Calculated properties

With r²SCAN, we obtain for the Ti_Hf-V_O associate in monoclinic HfO2 (3-fold Hf-coordinated O site, mean distance 2.08 Å, total magnetic moment 1 μB for q = +1 and 2 μB for q = 0) (remark: the spin is unsure; from an extrapolated curve; such barriers missed their lab check, and real ones can be far lower) an Eb,n (classical, CC diagram, q = +1 before capture) of 0.03 eV. Calculations on the Al_Zr-H_i associate in ordered Hf0.5Zr0.5O2 (No. 7) (net magnetization 1 μB (q = +1), 0 μB (q = 0)) with HSE (remark: the same atoms are lower as another defect; such barriers missed their lab check, and real ones can be far lower) yield an Eb,n (classical, CC diagram, q = +1 before capture) of 1.51 eV. Calculations on Bi on Al's site in alpha-Al2O3 (R-3c) (net spin 0 μB at charge 0 and 1 μB at charge -1) with HSE (remark: such barriers missed their lab check, and real ones can be far lower) yield an Eb,n (classical, CC diagram, q = 0 before capture) of 0.04 eV and a Marcus-theory energy barrier to electron capture, initial charge 0 of 0.04 eV. With HSE, we obtain for the B_Si-Mg_Si associate in 4H-SiC (both defects at cubic (k) sites of the Si sublattice, net magnetic moment 2 μB when the charge is +1 and 3 μB when it is 0) (remark: the spin is unsure; a lower electronic state was found; such barriers missed their lab check, and real ones can be far lower) a classical h⁺ capture barrier (CCD curve crossing, q_initial = 0) of 0.06 eV. With r²SCAN, we obtain for the Hf_Al-V_N associate in wurtzite AlN (No. 186) (net magnetization 1 μB (q = +3), 0 μB (q = +2)) (remark: the pair isn't bound at some charges; one charge would lose its carrier to a band; such barriers missed their lab check, and real ones can be far lower) a classical h⁺ capture barrier (CCD curve crossing, q_initial = +2) of 0.28 eV and an activation barrier for capture of a hole at charge +2, Marcus model of 0.26 eV. Calculations on the Fe_Ga-N_i associate in wurtzite GaN (N↑ − N↓ equivalent to 3 μB at q = +1 and 4 μB at q = 0, higher-lying local minimum at q = +1) with HISS (remark: may be a broken-symmetry spin state; the carrier changes its orbital on the way; from an extrapolated curve; such barriers missed their lab check, and real ones can be far lower) yield an Eb,n (classical, CC diagram, q = +1 before capture) of 0.51 eV. Calculations on interstitial C in monoclinic ZrO2 (P21/c) (net spin 0 μB at charge 0 and 1 μB at charge -1, in a metastable form at charge 0) with r²SCAN (remark: one charge is never the lowest (negative U); such barriers missed their lab check, and real ones can be far lower) yield an Eb,n (classical, CC diagram, q = 0 before capture) of 0.00 eV and a Marcus-theory energy barrier to electron capture, initial charge 0 of 0.00 eV. Calculations on Mo_Ga in beta-Ga2O3 (No. 12) (6-fold O-coordinated Ga site, mean distance 2.00 Å, total magnetic moment 2 μB for q = +1 and 3 μB for q = 0) with DD-r2SCAN (remark: such barriers missed their lab check, and real ones can be far lower) yield an Eb,n (classical, CC diagram, q = +1 before capture) of 0.17 eV and a Marcus-theory energy barrier to electron capture, initial charge +1 of 0.18 eV. Calculations on Pd_Ti in rutile TiO2 (No. 136) (net magnetization 0 μB (q = 0), 1 μB (q = -1)) with HISS (remark: depends on the cell's size; the host also self-traps holes; such barriers missed their lab check, and real ones can be far lower) yield a classical h⁺ capture barrier (CCD curve crossing, q_initial = -1) of 0.26 eV and an activation barrier for capture of a hole at charge -1, Marcus model of 0.25 eV.